r2SCAN run on Sc6Zn3Al in P21/m finished: resistivity × MFP, worst axis = 37.6 ×10⁻¹⁶ Ω m²
r2SCAN run on Li2AcBS4 in I-42m, No. 121 finished: hull distance = 27 meV per atom, cohesive energy = 4.63 eV atom⁻¹, ρ = 4.16 g/cc, SOC-corrected formation energy = -1.538 eV atom⁻¹
r2SCAN run on Zr2W4Zn3C3 in C2/c, No. 15 finished: plasma frequency ωp = 2.57 eV, square root of the mean-square Fermi velocity = 3.06 ×10⁵ m/s, ρ0 × λ = 24.5 ×10⁻¹⁶ Ω m², minimum plasma frequency = 2.13 eV, largest principal plasma frequency = 2.81 eV, resistivity × MFP along the best axis = 21.2 ×10⁻¹⁶ Ω m²
r2SCAN shifted to the HSE06 gap run on sodium cadmium phosphate in Pnma, No. 62 finished: direct absorption edge (α = 1 μm⁻¹) = 5.96 eV, computed blueshift of the absorption onset from the bandgap = 1.06 eV, direct absorption edge (α = 10 μm⁻¹) = 6.68 eV, direct absorption coefficient at 589 nm = 0.00 per μm, η_max of an ideal 0.5 μm thick solar cell (direct transitions only) = 0.0 %
r2SCAN+rVV10 run on Ba2ScGaS5 in Cmc21, No. 36 finished: enthalpy of formation = -2.0 eV atom⁻¹
r2SCAN+rVV10 run on Cs2Na3TlI6 in C2/m, No. 12 finished: enthalpy of formation = -1.4 eV atom⁻¹
r2SCAN run on Ba2EuReO6 in I4/m, No. 87, 151Eu Mössbauer spectroscopy finished: Eu isomer shift relative to EuF3 = -4.4 mm/s
r2SCAN + spin-orbit coupling run on CoPd5Se in P4/mmm, No. 123 finished: μ_orb of Co (spins ∥ c) = 0.091 μ_B, orbital moment per Co atom (M ∥ a) = 0.077 μ_B
r2SCAN+rVV10 run on Ca3BiP in C2/m, No. 12 finished: electron density-of-states effective mass = 1.8 mₑ, effective density of states at the conduction band edge at 300 K = 5.9e+19 per cm³, spacing of the two lowest CBs = 0.27 eV, hole eff. mass = 0.31 mₑ, effective hole mass for density of states calculations = 0.39 mₑ, effective density of states in the valence band at 300 K = 6e+18 per cm³
r2SCAN run on sodium nitride in Pnma, No. 62 finished: avg. Bader vol. (Na) = 11.8 Å³, avg. Bader vol. (N) = 35.7 Å³
r2SCAN+rVV10 run on La4GaSeS2 in P2/m, No. 10 finished: CIE 1976 lightness = 63, CIELAB a* = 7, b* value = 9, C* = 12
r2SCAN run on Ta3NbC in C2/m, No. 12 finished: reflectivity for light of wavelength 450 nm = 52 %, reflectivity for light of wavelength 550 nm = 54 %, reflectivity for light of wavelength 633 nm = 57 %, reflectivity for light of wavelength 650 nm = 57 %
r2SCAN run on Ti3TaMo in C2/m, No. 12 finished: net magnetization = 0.0 μB/atom
HSE06 run on CsKNp2O7 in P4/mmm, No. 123 finished: computed bandgap energy = 3.2 eV
r2SCAN run on FePt2 in I4/mmm, No. 139 finished: NN Fe–Pt separation = 2.65 angstrom
r2SCAN run on Y3ZnIn3Ge2 in P-62m, No. 189 finished: atomic volume = 22 Å³ per atom